Simulation summary

When a surface O atom (bonded to H and Si, and to Ta of the adsorbate; donating an H bond to O; 0.1 Å above the adsorbate-free surface's top heavy atom) beside intact adsorbed TaI5 on α-cristobalite SiO2(101) with 4.9 single silanols per nm² (coverage 0.61 per nm²) is calculated with r2SCAN on r2SCAN+rVV10 geometries, the Bader atomic charge q(O) in the electronic ground state is -1.49 e and the Bader atomic charge q(O) in the core-hole final state, hole charge counted is -0.95 e.
We ran r2SCAN on r2SCAN+rVV10 geometries on an O atom (in CH3O; bonded to C, and to In of the surface) of the adsorbed product of the step MeOH → OMe* + H* (MeOH dissociates at a bond to H) on clean (110) surface of InP (surface concentration Γ = 0.68 nm⁻²) (remark: the product may have lower forms) and found that its Bader atomic charge q(O) in the electronic ground state is -1.17 e, its Bader atomic charge q(O) in the core-hole final state, hole charge counted is -0.70 e and its Bader electrons gained by the adsorbate upon core-hole creation (overestimates the charge transfer) is 0.31.
When the N(O)-Si(Hf) complex in ordered Hf0.5Zr0.5O2 (Pc, no. 7) (ferroelectric orthorhombic phase with alternating (001) planes of Hf and Zr, q = +3, at the O site neighboring 2 Hf at 2.04–2.13 Å and 1 Zr at 2.17 Å) is calculated with r2SCAN, the Q_O (Bader, single atom at r = 1.9 Å from the defect centre) is -0.90 e, the Q_O (Bader, single atom at r = 2.0 Å from the defect centre) is -0.90 e, the Q_O (Bader, single atom at r = 2.2 Å from the defect centre) is -1.47 e, the Q_O (Bader, single atom at r = 2.4 Å from the defect centre) is -1.47 e, the Q_O (Bader, single atom at r = 2.5 Å from the defect centre) is -1.48 e and the Q_O (Bader, single atom at r = 2.8 Å from the defect centre) is -1.45 e.
When a surface O atom (bonded to 2 Al, and to Al of the adsorbate; 0.1 Å below the adsorbate-free surface's top heavy atom) beside the adsorbed product of the step O-H* + Al(OiPr)3 → O-Al(OiPr)2* + iPrOH on hydroxylated α-Al2O3(0001), with 15.3 bridging OH per nm² (coverage 0.73 per nm²) is calculated with r2SCAN on r2SCAN+rVV10 geometries (remark: the product may have lower forms), the Bader atomic charge q(O) in the electronic ground state is -1.65 e and the Bader atomic charge q(O) in the core-hole final state, hole charge counted is -0.92 e.
When an O atom (in GaHO; bonded to H and Ga, and to Hf of the surface) of the adsorbed product of the step O-H* + O-Ga(OH)2* → (O)2Ga(OH)* + H2O (earlier: GaMe3 binds at O-H and loses Me as CH4, then H2O replaces the grafted group's Me with OH, releasing CH4 (twice)) on surface-hydroxylated m-HfO2(-111) (2.3 OH_t and 2.3 OH_br per nm²) (surface concentration Γ = 0.76 nm⁻²) is calculated with r2SCAN on r2SCAN+rVV10 geometries (remark: the product may have lower forms), the Bader atomic charge q(O) in the electronic ground state is -1.28 e, the Bader atomic charge q(O) in the core-hole final state, hole charge counted is -0.97 e and the Bader electrons gained by the adsorbate upon core-hole creation (overestimates the charge transfer) is 0.36.
When a Na(Sr) center in tetragonal strontium titanate (q = -1) is calculated with r2SCAN, the average partial charge from Bader analysis of 6 oxygen atoms 2.7 Å away from the defect center is -1.30 e, the average partial charge from Bader analysis of 6 oxygen atoms 2.9 Å away from the defect center is -1.30 e, the average partial charge from Bader analysis of 3 titanium atoms 3.3 Å away from the defect center is 2.30 e, the average partial charge from Bader analysis of 2 strontium atoms 3.9 Å away from the defect center is 1.63 e and the Q_Sr (Bader, single atom at r = 4.0 Å from the defect centre) is 1.63 e.
We ran r2SCAN on r2SCAN+rVV10 geometries on an O atom (bonded to O, and to Ga of the surface) of intact adsorbed O3 on clean (10-10) surface of GaN (surface concentration Γ = 1.01 nm⁻²) (remark: at best metastable, as a reacted form is lower; less sure, as electrons probably drifted into a level that the hole pulls down) and found that its Bader atomic charge q(O) in the core-hole final state, hole charge counted is -0.30 e and its Bader electrons gained by the adsorbate upon core-hole creation (overestimates the charge transfer) is 0.42.
When the Al(Sc)-Zr(Sc) complex in cubic scandium oxide (defect charge -1, sites: Sc (6 × O at 2.12 Å) and Sc (6 × O at 2.08–2.16 Å)) is calculated with r2SCAN, the Q_O (Bader, single atom at r = 1.2 Å from the defect centre) is -1.46 e, the Q_O (Bader, single atom at r = 1.4 Å from the defect centre) is -1.46 e, the Q_O (Bader, single atom at r = 2.4 Å from the defect centre) is -1.45 e, the Q_O (Bader, single atom at r = 2.6 Å from the defect centre) is -1.46 e, the Q_Sc (Bader, single atom at r = 2.8 Å from the defect centre) is 2.06 e and the average partial charge from Bader analysis of 2 oxygen atoms 2.8 Å away from the defect center is -1.40 e.
We ran r2SCAN on a Cu(Zr) center in m-zirconia (charge -1, atom: O with 1 Cu at 1.82 Å and 2 Zr at 2.06 to 2.19 Å, 1.8 Å from the defect) (remark: the ground state's spin is unsure) and found that its ground-state q_Bader(O) is -1.14 e and its Bader charge difference Δq of O (defective minus pristine crystal) is 0.16 e.
We ran r2SCAN on an O atom (bonded to 2 Al at 1.72 to 1.88 Å and 1 Y at 2.17 Å; bonded to the added Y; 3.4 Å into the amorphous Al2O3 from the electrode's outer plane) at Y on Al's site (2.4 Å into the amorphous Al2O3 from the electrode's outer plane) in a stack of amorphous Al2O3 sandwiched between Mo(110) electrodes with 6.2 additional O atoms/nm² (remark: one small model of the interface; the stack has a lower, rebuilt form) and found that its net atomic charge of O from Bader analysis of the ground state is -1.63 e and its number of electrons gained by the core-ionized atom in bands within ~1 eV of EF is 0.00.
When the Hf(Al)-O(N) complex in wurtzite aluminum nitride (charge 0, atom: O with 3 Al at 1.79 to 2.03 Å and 1 Hf at 2.11 Å, part of the defect) is calculated with r2SCAN, the ground-state q_Bader(O) is -1.67 e.
When an O atom (bonded to Mo) of intact adsorbed MoO2Cl2 on clean (110) surface of In0.5Ga0.5As (surface concentration Γ = 0.69 nm⁻²) is calculated with r2SCAN on r2SCAN+rVV10 geometries (remark: the alloy is an ordered stand-in), the Bader atomic charge q(O) in the electronic ground state is -0.75 e.